Relaxed structures from a DFT study of these cases:
- a regular C-C bond with added N near the interface of SiO2 on the polar faces of 4H-SiC (model 4)
- a regular C-C bond near the interface of SiO2 on the polar faces of 4H-SiC (model 4)

They can include metastable forms and reference structures, such as a clean host or a free molecule. Learned potentials proposed many of the starting structures, and made any amorphous part.

A periodic cell (C92H8NO62Si118, net moment 1 μB), relaxed in r2SCAN:
281
Lattice="11.0972 0 0 -0.4268 11.089 0 -0.2095 -0.4619 25.8273" pbc="T T T"
C 8.883 4.116 0.644
C 10.211 9.208 0.553
C 1.642 0.388 0.709
C 9.735 1.118 0.716
C 6.71 1.913 0.687
C 0.76 3.324 0.709
C 7.173 9.959 0.682
C 4.178 10.661 0.74
C 3.766 2.57 0.827
C 5.919 4.711 0.809
C 2.944 5.529 0.777
C -0.046 6.274 0.76
C 8.042 7.027 0.788
C 5.068 7.732 0.824
C 2.18 8.556 0.763
Si 6.313 0.147 1.255
Si 0.348 1.603 1.343
Si 8.448 2.367 1.297
Si 10.591 4.564 1.341
Si 1.677 6.783 1.303
Si 9.766 7.515 1.307
Si 0.802 9.742 1.309
Si 8.917 10.454 1.255
Si 3.346 0.837 1.375
Si 2.477 3.812 1.355
Si 7.625 5.3 1.371
Si 4.642 6.002 1.361
Si 6.768 8.234 1.381
Si 5.442 3.052 1.515
Si 3.839 8.967 1.513
C 6.346 0.125 3.195
C 0.36 1.594 3.232
C 8.467 2.346 3.21
C 10.6 4.553 3.235
C 1.66 6.786 3.219
C 9.761 7.519 3.216
C 0.793 9.721 3.213
C 8.909 10.457 3.179
C 3.352 0.843 3.265
C 5.474 3.057 3.349
C 2.488 3.809 3.255
C 7.621 5.29 3.261
C 4.653 6.014 3.264
C 6.772 8.253 3.265
C 3.807 8.983 3.347
Si 9.746 1.1 3.837
Si -0.056 6.287 3.845
Si 10.181 9.234 3.846
Si 7.199 9.982 3.845
Si 1.639 0.359 3.865
Si 6.776 1.83 3.885
Si 3.757 2.57 3.911
Si 0.78 3.32 3.868
Si 8.9 4.058 3.871
Si 5.921 4.795 3.911
Si 2.929 5.538 3.865
Si 8.058 7.021 3.872
Si 5.082 7.739 3.915
Si 2.073 8.494 3.882
Si 4.226 10.724 3.895
C 9.745 1.099 5.736
C -0.062 6.28 5.739
C 10.178 9.239 5.738
C 7.194 9.982 5.745
C 1.642 0.362 5.755
C 6.774 1.835 5.775
C 3.772 2.575 5.786
C 0.782 3.316 5.754
C 8.899 4.053 5.758
C 5.92 4.796 5.787
C 2.927 5.538 5.754
C 8.05 7.017 5.76
C 5.07 7.75 5.788
C 2.068 8.498 5.764
C 4.219 10.722 5.778
Si 8.048 0.607 6.402
Si 5.065 1.35 6.419
Si 2.064 2.091 6.398
Si 10.174 2.82 6.389
Si 7.199 3.561 6.41
Si 4.206 4.303 6.398
Si 1.215 5.044 6.375
Si 9.33 5.781 6.382
Si 6.343 6.519 6.412
Si 3.353 7.262 6.394
Si 0.359 8.005 6.383
Si 8.471 8.748 6.379
Si 5.494 9.484 6.407
Si 2.503 10.225 6.392
Si 10.601 10.964 6.376
C -0.069 -0.118 8.267
C 8.042 0.609 8.302
C 5.066 1.346 8.318
C 2.07 2.101 8.288
C 10.171 2.817 8.289
C 7.2 3.562 8.309
C 4.211 4.298 8.282
C 1.215 5.042 8.26
C 9.324 5.78 8.275
C 6.329 6.519 8.298
C 3.351 7.26 8.282
C 0.357 8.007 8.277
C 8.464 8.749 8.272
C 5.489 9.484 8.309
C 2.503 10.226 8.284
Si 1.643 0.375 8.887
Si 9.744 1.092 8.929
Si 3.785 2.581 8.923
Si 0.776 3.328 8.905
Si 8.909 4.059 8.928
Si 5.911 4.789 8.925
Si 2.926 5.524 8.888
Si -0.062 6.269 8.885
Si 8.037 7.018 8.888
Si 5.051 7.758 8.926
Si 2.074 8.496 8.897
Si 10.17 9.251 8.887
Si 7.197 9.979 8.937
Si 4.205 10.709 8.945
Si 6.772 1.844 8.952
C 1.641 0.384 10.752
C 9.735 1.086 10.833
C 3.786 2.576 10.816
C 0.762 3.331 10.792
C 8.914 4.067 10.83
C 5.909 4.783 10.814
C 2.929 5.507 10.757
C -0.056 6.27 10.759
C 8.032 7.023 10.753
C 5.044 7.76 10.823
C 2.073 8.491 10.777
C 10.172 9.257 10.763
C 7.194 9.982 10.841
C 6.775 1.851 10.854
C 4.201 10.706 10.856
Si 9.758 7.517 11.324
Si 3.333 0.866 11.435
Si 0.349 1.597 11.405
Si 2.476 3.782 11.401
Si 7.62 5.303 11.412
Si 4.62 6.019 11.414
Si 1.663 6.744 11.368
Si 6.764 8.253 11.433
Si 0.794 9.746 11.355
Si 6.343 0.128 11.491
Si 8.493 2.348 11.486
Si 5.48 3.066 11.505
Si 10.613 4.584 11.486
Si 3.751 8.977 11.491
Si 8.901 10.443 11.511
C 9.77 7.521 13.138
C 1.717 6.675 13.213
C 0.818 9.764 13.195
C 0.334 1.586 13.264
C 2.471 3.638 13.29
C 7.643 5.345 13.283
C 4.612 6.009 13.289
C 6.772 8.248 13.326
C 6.343 0.149 13.394
C 3.275 0.978 13.353
C 8.551 2.368 13.405
C 5.64 3.115 13.451
C 10.625 4.623 13.492
C 3.73 8.994 13.468
C 8.906 10.407 13.539
C 3.321 2.461 13.789
Si 8.132 7.052 13.819
Si 1.598 0.359 13.873
Si 5.95 4.877 13.916
Si 2.943 5.402 13.895
Si 0.01 6.478 13.936
Si 5.075 7.716 13.946
Si 1.899 8.413 13.938
Si 10.34 9.094 13.946
Si 9.792 1.088 13.998
Si 6.889 1.856 14.015
Si 0.764 3.281 13.964
Si 8.878 4.146 14.025
Si 4.167 10.788 13.991
Si 7.122 9.941 14.064
N 4.477 2.915 14.402
H 4.75 2.414 15.24
C 0.376 8.009 15.162
O 8.444 7.018 15.436
O 1.45 0.418 15.523
O 5.813 5.01 15.54
O 2.836 5.412 15.522
O 10.027 1.177 15.639
O 0.808 3.016 15.607
O 5.339 7.561 15.571
O 4.242 10.71 15.637
O 7.022 1.893 15.655
O 8.611 4.388 15.652
O 6.755 9.869 15.693
Si 0.435 1.525 16.18
H 0.381 8.057 16.244
Si 8.47 5.789 16.501
Si 5.653 6.281 16.54
Si 5.445 10.218 16.622
Si 2.929 5.494 17.126
Si 6.774 1.837 17.248
O 7.086 6.122 17.348
O 9.814 5.764 17.389
O 5.553 2.858 17.537
O 1.478 6.107 17.544
O 4.332 6.27 17.488
O 6.27 0.355 17.59
O 0.551 1.461 17.767
O 4.866 9.193 17.762
O 3.225 4.104 17.903
O 8.045 2.029 18.243
Si 0.004 6.22 18.234
Si 4.509 3.425 18.634
O -0.325 7.774 18.579
Si 0.253 0.883 19.24
O 10.511 10.39 19.162
Si 4.589 9.612 19.319
O 3.943 -0.275 19.461
O 3.808 2.27 19.473
O 0.064 5.246 19.549
Si -0.002 8.958 19.631
O 5.442 4.303 19.651
O 10.142 1.785 19.848
Si 8.524 1.973 19.808
O 1.599 9.017 19.776
O 5.973 9.995 20.003
O 1.613 0.958 20.113
Si 3.23 0.972 20.188
O 2.266 6.471 20.241
O 4.043 8.362 20.202
O 7.951 3.381 20.416
Si 2.542 8.024 20.637
O 7.968 0.759 20.742
Si 1.098 5.456 20.759
Si 6.46 3.887 20.856
O 8.265 9.272 20.939
O -0.509 8.485 21.098
Si 7.076 10.341 21.088
O 1.825 4.154 21.402
O 5.816 2.598 21.584
O 8.58 6.745 21.724
O 3.661 1.084 21.757
Si 9.162 8.254 21.801
O 6.542 5.141 21.871
O 0.404 6.173 22.036
O 2.154 8.21 22.216
Si 4.587 2.164 22.516
O 6.555 10.07 22.603
Si 7.49 6.105 22.747
O 3.805 3.516 22.948
Si 2.457 4.368 22.901
Si 1.396 7.02 23.036
O 2.62 5.948 23.309
O 6.634 7.376 23.371
O 9.188 8.556 23.408
Si 6.247 8.944 23.733
O 5.213 1.539 23.882
O 8.235 5.175 23.89
O 4.64 9.033 23.948
O 7.659 2.547 24.049
O 2.97 -0.342 24.143
O 0.981 1.424 24.108
O 10.126 3.265 24.091
O 1.487 3.912 24.084
O -0.015 10.05 24.073
O 0.331 7.459 24.178
Si 10.376 8.673 24.516
Si 8.654 3.732 24.578
Si 1.47 0.001 24.68
Si 0.474 2.844 24.691
Si 6.276 2.274 24.861
Si 3.466 9.625 24.875
O 7.039 9.461 25.053
O 5.743 3.834 25.217
O 2.452 8.328 25.199
H 9.532 0.667 25.443
H 2.771 5.076 25.514
H -0.259 5.794 25.493
H 7.793 6.566 25.525
H 3.622 2.12 25.561
H 4.799 7.275 25.559

A periodic cell (C92H8NO62Si118, net moment 1 μB), relaxed in r2SCAN:
281
Lattice="11.0972 0 0 -0.4268 11.089 0 -0.2095 -0.4619 25.8273" pbc="T T T"
C 8.883 4.115 0.644
C 10.211 9.21 0.554
C 1.644 0.388 0.709
C 9.736 1.118 0.717
C 6.71 1.912 0.685
C 0.76 3.324 0.71
C 7.174 9.958 0.688
C 4.179 10.661 0.74
C 3.767 2.57 0.828
C 5.919 4.71 0.809
C 2.945 5.528 0.777
C -0.045 6.273 0.76
C 8.044 7.026 0.789
C 5.069 7.731 0.825
C 2.181 8.556 0.763
Si 6.313 0.147 1.255
Si 0.349 1.603 1.343
Si 8.448 2.367 1.296
Si 10.592 4.563 1.341
Si 1.679 6.782 1.304
Si 9.768 7.515 1.307
Si 0.803 9.742 1.309
Si 8.918 10.454 1.258
Si 3.347 0.837 1.375
Si 2.477 3.812 1.355
Si 7.626 5.298 1.371
Si 4.643 6.001 1.362
Si 6.769 8.232 1.382
Si 5.443 3.051 1.515
Si 3.841 8.967 1.512
C 6.348 0.125 3.195
C 0.363 1.595 3.233
C 8.469 2.345 3.21
C 10.602 4.553 3.236
C 1.663 6.785 3.22
C 9.764 7.519 3.215
C 0.796 9.722 3.214
C 8.912 10.458 3.181
C 3.354 0.843 3.265
C 5.476 3.055 3.349
C 2.49 3.808 3.256
C 7.623 5.289 3.262
C 4.655 6.013 3.264
C 6.775 8.252 3.265
C 3.81 8.983 3.347
Si 9.749 1.101 3.838
Si -0.053 6.287 3.846
Si 10.184 9.234 3.846
Si 7.202 9.982 3.844
Si 1.642 0.359 3.866
Si 6.778 1.829 3.885
Si 3.759 2.569 3.912
Si 0.783 3.32 3.87
Si 8.903 4.057 3.872
Si 5.923 4.793 3.911
Si 2.932 5.537 3.866
Si 8.061 7.02 3.87
Si 5.084 7.738 3.913
Si 2.076 8.494 3.881
Si 4.229 10.724 3.895
C 9.75 1.101 5.739
C -0.058 6.279 5.74
C 10.182 9.239 5.738
C 7.2 9.982 5.743
C 1.645 0.363 5.756
C 6.777 1.834 5.776
C 3.774 2.574 5.788
C 0.787 3.316 5.757
C 8.905 4.052 5.761
C 5.923 4.794 5.787
C 2.93 5.537 5.756
C 8.055 7.016 5.758
C 5.073 7.749 5.785
C 2.072 8.498 5.763
C 4.223 10.722 5.777
Si 8.054 0.606 6.402
Si 5.068 1.35 6.42
Si 2.067 2.092 6.402
Si 10.182 2.821 6.396
Si 7.204 3.559 6.409
Si 4.208 4.301 6.401
Si 1.219 5.043 6.378
Si 9.333 5.78 6.381
Si 6.347 6.519 6.406
Si 3.356 7.261 6.394
Si 0.363 8.006 6.381
Si 8.475 8.747 6.377
Si 5.5 9.482 6.401
Si 2.507 10.225 6.39
Si 10.604 10.963 6.376
C -0.065 -0.119 8.266
C 8.051 0.608 8.301
C 5.07 1.347 8.321
C 2.073 2.102 8.295
C 10.184 2.82 8.303
C 7.205 3.561 8.306
C 4.212 4.294 8.289
C 1.22 5.043 8.267
C 9.327 5.78 8.273
C 6.335 6.519 8.288
C 3.355 7.259 8.283
C 0.362 8.008 8.275
C 8.47 8.747 8.27
C 5.5 9.48 8.298
C 2.51 10.227 8.28
Si 1.647 0.374 8.888
Si 9.752 1.093 8.934
Si 6.779 1.841 8.948
Si 3.783 2.576 8.937
Si 0.792 3.333 8.927
Si 8.914 4.059 8.929
Si 5.916 4.791 8.913
Si 2.93 5.524 8.895
Si -0.06 6.271 8.883
Si 8.04 7.017 8.884
Si 5.059 7.757 8.918
Si 2.079 8.5 8.894
Si 10.175 9.25 8.885
Si 7.204 9.977 8.933
Si 4.218 10.702 8.935
C 1.645 0.384 10.749
C 9.748 1.089 10.839
C 6.784 1.845 10.846
C 3.786 2.564 10.848
C 0.789 3.344 10.832
C 8.917 4.068 10.832
C 5.911 4.788 10.793
C 2.931 5.511 10.768
C -0.058 6.275 10.756
C 8.032 7.019 10.751
C 5.054 7.756 10.812
C 2.077 8.499 10.772
C 10.175 9.256 10.76
C 7.203 9.981 10.836
C 4.224 10.689 10.829
Si 9.753 7.519 11.321
Si 3.351 0.819 11.434
Si 0.366 1.603 11.415
Si 7.614 5.3 11.407
Si 4.625 6.024 11.404
Si 1.657 6.759 11.356
Si 6.77 8.254 11.429
Si 0.792 9.751 11.357
Si 6.349 0.121 11.489
Si 8.496 2.346 11.487
Si 5.491 3.07 11.466
Si 2.512 3.796 11.461
Si 10.611 4.593 11.489
Si 3.762 8.966 11.486
Si 8.907 10.444 11.508
C 9.74 7.52 13.136
C 1.669 6.743 13.196
C 0.778 9.769 13.2
C 3.285 0.582 13.261
C 0.357 1.615 13.275
C 7.601 5.323 13.286
C 4.602 6.011 13.278
C 6.775 8.248 13.322
C 6.349 0.134 13.397
C 8.541 2.36 13.403
C 5.596 3.089 13.386
C 2.46 3.815 13.383
C 10.591 4.648 13.485
C 3.747 8.918 13.457
C 8.909 10.412 13.533
Si 8.11 7.039 13.819
Si 1.598 0.357 13.888
Si 5.905 4.85 13.909
Si 2.898 5.561 13.899
Si -0.019 6.5 13.936
Si 5.091 7.692 13.939
Si 1.879 8.446 13.939
Si 10.312 9.093 13.946
Si 9.792 1.094 13.993
Si 6.862 1.855 14.031
Si 0.724 3.334 13.973
Si 8.854 4.136 14.019
Si 4.204 10.676 13.997
Si 7.133 9.942 14.068
C 3.312 2.92 14.238
N 4.55 2.619 14.263
H 2.802 2.505 15.103
C 0.353 8.02 15.168
O 8.437 7 15.434
O 1.457 0.469 15.535
O 5.718 4.95 15.534
O 2.83 5.534 15.529
O 10.012 1.159 15.636
O 0.728 3.053 15.617
O 8.604 4.373 15.646
O 5.369 7.523 15.561
O 4.238 10.582 15.634
O 7.058 1.907 15.656
O 6.781 9.862 15.701
Si 0.401 1.544 16.186
H 0.346 8.067 16.25
Si 8.47 5.769 16.495
Si 5.637 6.24 16.533
Si 5.459 10.189 16.629
Si 2.922 5.536 17.14
Si 6.756 1.841 17.236
O 7.073 6.062 17.324
O 9.81 5.76 17.388
O 4.337 6.285 17.508
O 6.224 0.365 17.564
O 5.578 2.892 17.562
O 1.468 6.131 17.567
O 0.527 1.482 17.77
O 4.913 9.171 17.791
O 3.22 4.116 17.864
O 8.035 1.989 18.24
Si -0.012 6.231 18.244
Si 4.496 3.439 18.623
O -0.354 7.784 18.585
Si 0.237 0.896 19.243
O 10.498 10.402 19.161
Si 4.586 9.624 19.327
O 3.922 -0.273 19.434
O 3.781 2.279 19.446
O 0.05 5.258 19.558
Si -0.018 8.97 19.633
O 5.394 4.326 19.667
Si 8.508 1.975 19.804
O 1.584 9.017 19.773
O 10.13 1.802 19.852
O 5.942 10.051 20.038
O 1.601 0.965 20.11
Si 3.22 0.977 20.169
O 2.261 6.479 20.247
O 4.035 8.378 20.214
O 7.922 3.39 20.386
Si 2.533 8.033 20.64
O 7.98 0.771 20.769
Si 6.437 3.899 20.846
Si 1.089 5.466 20.764
O 8.237 9.265 20.938
O 10.575 8.504 21.102
Si 7.07 10.358 21.107
O 1.813 4.161 21.403
O 5.807 2.605 21.579
O 3.66 1.085 21.737
O 8.581 6.746 21.727
Si 9.149 8.261 21.802
O 6.538 5.146 21.869
O 0.397 6.185 22.039
O 2.145 8.221 22.219
Si 4.578 2.164 22.508
O 6.564 10.081 22.625
Si 7.489 6.104 22.747
O 3.79 3.511 22.947
Si 2.448 4.373 22.901
Si 1.391 7.028 23.04
O 2.615 5.954 23.306
O 6.636 7.377 23.373
O 9.181 8.565 23.409
Si 6.25 8.944 23.74
O 5.207 1.541 23.875
O 8.234 5.171 23.888
O 7.654 2.545 24.047
O 4.642 9.031 23.95
O 2.97 -0.346 24.141
O 0.995 1.431 24.108
O 10.122 3.255 24.092
O 1.475 3.926 24.085
O -0.021 10.059 24.074
O 0.327 7.467 24.181
Si 10.37 8.681 24.516
Si 8.652 3.729 24.577
Si 1.472 0.003 24.679
Si 0.473 2.845 24.691
Si 6.27 2.273 24.857
Si 3.466 9.624 24.874
O 7.043 9.455 25.061
O 5.739 3.833 25.217
O 2.453 8.326 25.2
H 9.533 0.666 25.444
H 2.772 5.075 25.514
H -0.257 5.794 25.493
H 7.794 6.565 25.525
H 3.623 2.12 25.561
H 4.801 7.274 25.559

A periodic cell (C92H8NO62Si118, net moment 1 μB), relaxed in r2SCAN:
281
Lattice="11.0972 0 0 -0.4268 11.089 0 -0.2095 -0.4619 25.8273" pbc="T T T"
C 8.882 4.115 0.644
C 10.211 9.21 0.553
C 1.643 0.388 0.708
C 9.735 1.118 0.717
C 6.709 1.912 0.686
C 0.759 3.325 0.709
C 7.174 9.958 0.688
C 4.178 10.661 0.74
C 3.766 2.57 0.828
C 5.918 4.71 0.808
C 2.944 5.529 0.776
C -0.046 6.274 0.76
C 8.043 7.027 0.788
C 5.068 7.732 0.825
C 2.181 8.556 0.763
Si 6.312 0.147 1.256
Si 0.349 1.603 1.342
Si 8.447 2.367 1.297
Si 10.591 4.564 1.34
Si 1.678 6.783 1.303
Si 9.767 7.516 1.307
Si 0.802 9.743 1.308
Si 8.918 10.454 1.258
Si 3.346 0.837 1.375
Si 2.476 3.812 1.354
Si 7.625 5.299 1.37
Si 4.642 6.002 1.361
Si 6.768 8.233 1.383
Si 5.442 3.052 1.515
Si 3.84 8.967 1.513
C 6.347 0.126 3.196
C 0.361 1.595 3.232
C 8.467 2.345 3.211
C 10.601 4.554 3.234
C 1.661 6.787 3.219
C 9.762 7.521 3.215
C 0.794 9.723 3.213
C 8.91 10.458 3.181
C 3.353 0.844 3.265
C 5.474 3.057 3.349
C 2.489 3.809 3.255
C 7.621 5.291 3.26
C 4.654 6.014 3.263
C 6.774 8.253 3.265
C 3.808 8.984 3.347
Si 9.748 1.1 3.838
Si -0.055 6.288 3.844
Si 10.182 9.236 3.847
Si 7.2 9.983 3.845
Si 1.64 0.36 3.865
Si 6.776 1.83 3.886
Si 3.757 2.571 3.912
Si 0.781 3.321 3.868
Si 8.9 4.059 3.87
Si 5.922 4.795 3.91
Si 2.93 5.539 3.864
Si 8.06 7.021 3.87
Si 5.084 7.74 3.913
Si 2.074 8.496 3.881
Si 4.227 10.725 3.896
C 9.748 1.1 5.738
C -0.06 6.282 5.737
C 10.181 9.242 5.74
C 7.197 9.983 5.745
C 1.644 0.365 5.756
C 6.775 1.835 5.777
C 3.773 2.575 5.787
C 0.784 3.317 5.755
C 8.901 4.054 5.758
C 5.921 4.796 5.786
C 2.929 5.54 5.753
C 8.052 7.018 5.758
C 5.072 7.753 5.785
C 2.069 8.502 5.762
C 4.221 10.724 5.779
Si 8.052 0.607 6.402
Si 5.065 1.352 6.423
Si 2.066 2.093 6.401
Si 10.176 2.821 6.389
Si 7.201 3.561 6.409
Si 4.207 4.303 6.398
Si 1.216 5.046 6.373
Si 9.331 5.782 6.381
Si 6.345 6.521 6.407
Si 3.355 7.266 6.388
Si 0.361 8.007 6.381
Si 8.473 8.749 6.378
Si 5.496 9.486 6.406
Si 2.505 10.228 6.393
Si 10.605 10.966 6.38
C -0.06 -0.115 8.276
C 8.049 0.608 8.3
C 5.064 1.35 8.326
C 2.071 2.103 8.293
C 10.173 2.819 8.289
C 7.201 3.562 8.306
C 4.21 4.299 8.284
C 1.217 5.045 8.258
C 9.325 5.781 8.273
C 6.332 6.52 8.291
C 3.355 7.267 8.273
C 0.359 8.008 8.275
C 8.468 8.75 8.271
C 5.493 9.488 8.308
C 2.507 10.231 8.285
Si 1.654 0.38 8.902
Si 9.749 1.095 8.933
Si 6.777 1.841 8.947
Si 3.779 2.585 8.935
Si 0.777 3.332 8.907
Si 8.91 4.06 8.927
Si 5.913 4.79 8.917
Si 2.928 5.535 8.879
Si -0.061 6.27 8.884
Si 8.039 7.018 8.885
Si 5.056 7.76 8.919
Si 2.077 8.5 8.89
Si 10.174 9.252 8.886
Si 7.202 9.979 8.936
Si 4.209 10.71 8.949
C 2.932 5.529 10.738
C 1.663 0.391 10.778
C 9.745 1.09 10.838
C 6.781 1.841 10.843
C 3.777 2.585 10.847
C 0.764 3.336 10.791
C 8.913 4.067 10.829
C 5.91 4.784 10.802
C -0.057 6.271 10.758
C 8.033 7.021 10.751
C 5.053 7.759 10.813
C 2.076 8.499 10.765
C 10.176 9.258 10.76
C 7.202 9.981 10.84
C 4.208 10.704 10.861
Si 9.756 7.517 11.322
Si 0.362 1.607 11.411
Si 2.47 3.826 11.409
Si 7.616 5.3 11.409
Si 4.621 6.02 11.403
Si 1.659 6.76 11.357
Si 6.77 8.252 11.431
Si 0.797 9.748 11.351
Si 6.351 0.119 11.493
Si 3.363 0.866 11.477
Si 8.49 2.347 11.483
Si 5.487 3.06 11.473
Si 10.61 4.585 11.491
Si 3.756 8.964 11.481
Si 8.908 10.445 11.509
C 9.75 7.521 13.136
C 2.285 3.968 13.229
C 1.68 6.751 13.198
C 0.794 9.759 13.187
C 0.357 1.602 13.271
C 7.614 5.332 13.281
C 4.611 6.006 13.278
C 6.777 8.246 13.325
C 6.345 0.123 13.403
C 3.341 0.79 13.407
C 8.525 2.363 13.402
C 5.586 3.085 13.398
C 3.738 8.918 13.447
C 10.589 4.63 13.501
C 8.914 10.413 13.537
Si 8.119 7.039 13.818
Si 1.585 0.323 13.874
Si 5.924 4.851 13.912
Si 2.913 5.535 13.899
Si -0.008 6.49 13.935
Si 5.091 7.687 13.938
Si 1.878 8.437 13.941
Si 10.324 9.091 13.943
Si 9.789 1.101 13.993
Si 6.855 1.845 14.031
Si 0.755 3.31 13.977
Si 8.851 4.141 14.026
Si 4.206 10.637 13.995
Si 7.141 9.934 14.073
C 3.592 1.98 14.281
N 4.468 2.899 14.296
H 2.955 2.036 15.161
C 0.359 8.021 15.167
O 8.441 7.003 15.433
O 1.407 0.392 15.522
O 5.785 4.99 15.534
O 2.838 5.507 15.526
O 10.005 1.198 15.635
O 0.817 3.01 15.615
O 5.354 7.545 15.565
O 4.248 10.564 15.634
O 7.02 1.895 15.657
O 8.597 4.375 15.654
O 6.793 9.861 15.708
Si 0.412 1.522 16.181
H 0.348 8.071 16.249
Si 8.47 5.776 16.5
Si 5.651 6.262 16.537
Si 5.469 10.174 16.635
Si 2.93 5.524 17.132
Si 6.748 1.835 17.244
O 7.084 6.099 17.343
O 9.818 5.759 17.383
O 4.344 6.277 17.503
O 6.217 0.357 17.567
O 5.571 2.886 17.569
O 1.476 6.128 17.559
O 0.543 1.455 17.764
O 4.922 9.16 17.799
O 3.217 4.117 17.882
O 8.031 1.982 18.239
Si -0.002 6.228 18.238
Si 4.495 3.439 18.632
O -0.344 7.78 18.583
Si 0.242 0.887 19.242
O 10.497 10.395 19.166
Si 4.59 9.621 19.332
O 3.925 -0.276 19.431
O 3.784 2.277 19.457
O 0.059 5.255 19.553
Si -0.013 8.963 19.634
O 5.398 4.323 19.672
O 10.135 1.8 19.839
Si 8.513 1.971 19.802
O 1.589 9.016 19.777
O 5.945 10.055 20.04
O 1.604 0.958 20.112
Si 3.223 0.971 20.172
O 2.267 6.478 20.247
O 4.04 8.378 20.222
O 7.925 3.384 20.387
Si 2.536 8.031 20.643
O 7.992 0.767 20.77
Si 1.095 5.463 20.761
Si 6.441 3.893 20.85
O 8.239 9.259 20.938
O 10.576 8.495 21.102
Si 7.076 10.355 21.109
O 1.819 4.158 21.4
O 5.809 2.599 21.582
O 3.664 1.075 21.74
O 8.582 6.741 21.729
Si 9.151 8.255 21.802
O 6.541 5.139 21.874
O 0.401 6.18 22.037
O 2.147 8.217 22.222
Si 4.579 2.157 22.51
O 6.567 10.079 22.626
Si 7.49 6.102 22.749
Si 2.449 4.369 22.9
O 3.788 3.502 22.95
Si 1.393 7.023 23.04
O 2.619 5.95 23.306
O 6.637 7.375 23.374
O 9.183 8.562 23.408
Si 6.251 8.942 23.741
O 5.208 1.535 23.878
O 8.236 5.17 23.891
O 7.653 2.544 24.048
O 4.643 9.03 23.951
O 2.97 -0.347 24.141
O 0.998 1.431 24.107
O 10.12 3.249 24.091
O 1.47 3.927 24.081
O -0.02 10.058 24.074
O 0.328 7.464 24.18
Si 10.372 8.679 24.516
Si 8.651 3.726 24.578
Si 1.473 0.002 24.679
Si 0.473 2.844 24.689
Si 6.269 2.271 24.859
Si 3.467 9.623 24.875
O 7.043 9.454 25.062
O 5.737 3.832 25.216
O 2.453 8.326 25.2
H 9.53 0.666 25.445
H 2.771 5.077 25.513
H -0.259 5.795 25.492
H 7.793 6.566 25.525
H 3.622 2.12 25.561
H 4.8 7.276 25.56
